First-principles data

a learned potential (on structures that it relaxed and DFT didn't) predicts that NbCoAl in P4122 (ion: Co, by: vacancy, directions: 1) has a diffusion barrier of cobalt vacancies along the easiest route, computed with a machine-learning force field (MLFF) of 0.84 eV.